Calculations on the cerium gallium aluminum silicide Ce2GaAl4Si (Amm2) with PBEsol yield a formation energy of -0.45 eV per atom.
Calculations on ordered Mg0.4Hg0.6S0.8Se0.2 (Imm2) with HSE06 yield a formation energy of -0.74 eV per atom.
With r²SCAN, we obtain for the lead germanide PbGe3 (I-42d) a formation energy of 0.14 eV per atom.
Calculations on VRuCoGa intermetallic (P4mm) with AM05 (remark: doubtful: it includes the strain energy of another functional's geometry) yield a formation energy of -0.33 eV per atom.
With MACE-MPA-0 (machine-learned potential), we obtain for the yttrium nickel sulfide Y5NiS4 (I4/m) a formation energy of -1.68 eV per atom.
Calculations on Mo3VS8 (Imm2) with MS0 (remark: doubtful: it includes the strain energy of another functional's geometry) yield a formation energy of -0.84 eV per atom.
With TM, we obtain for BaY2Se3 (P-3m1) (P3m1 order with 17% unlike pairs) (remark: doubtful: it includes the strain energy of another functional's geometry) a formation energy of -1.94 eV per atom.
Calculations on Au3NiSn3 intermetallic (R-3) with PBEsol yield a formation energy of -0.07 eV per atom.
Calculations on Ti5Se4 (I4/m) with SevenNet-l3i5 (machine-learned potential) yield a formation energy of -1.09 eV per atom.
Calculations on NaBrF6 (R-3m) with HSE06 yield a formation energy of -1.29 eV per atom.
With HSE06, we obtain for the iron telluride Fe5Te4 (I4/m) (remark: doubtful: it includes the strain energy of another functional's geometry) a formation energy of -0.10 eV per atom.
With r2SCAN+D3(BJ)-ATM, we obtain for the yttrium indium aluminum nitride YIn3AlN5 (R3m) a formation energy of -0.63 eV per atom.
With r²SCAN, we obtain for V4Mn4Co (I4/mmm) (remark: doubtful) a formation energy of -0.08 eV per atom.
Calculations on BiInSb2S3Te3 (Cm) (Cm chemical order, 67% hetero-pairs) with r²SCAN (remark: doubtful: it includes the strain energy of another functional's geometry) yield a formation energy of -0.28 eV per atom.
With HSE06, we obtain for LaMg2SbO6 (R3) a formation energy of -2.58 eV per atom.
Calculations on Ta4Nb5 intermetallic (P-3m1) with optB88-vdW (remark: doubtful: it includes the strain energy of another functional's geometry) yield a formation energy of 0.00 eV per atom.
Calculations on Pb3ZrTi2O9 (P4/mmm) with rSCAN (remark: doubtful: it includes the strain energy of another functional's geometry) yield a formation energy of -2.62 eV per atom.
Calculations on CBr3F3Ge (C2/m) with rVV10 yield a formation energy of -1.20 eV per atom.
With r²SCAN, we obtain for ZnInGaSe3Te (P1) (P1 order with 50% unlike pairs) a formation energy of -0.67 eV per atom.
Calculations on the calcium nickel tin oxide CaNi3Sn4O12 (Im-3) with PBE+U yield a formation energy of -1.90 eV per atom.
With PBEsol, we obtain for the strontium cadmium sulfide Sr4CdS5 (I4/mmm) a formation energy of -1.82 eV per atom.
With r²SCAN, we obtain for Y2Pd12BiP (I4/mmm) a formation energy of -0.51 eV per atom.
With SevenNet-0 (machine-learned potential), we obtain for the cadmium titanium oxide Cd6TiO8 (Fm-3m) a formation energy of -1.44 eV per atom.
With PBEsol, we obtain for Ni3Pt4Cu intermetallic (P4/mmm) a formation energy of -0.09 eV per atom.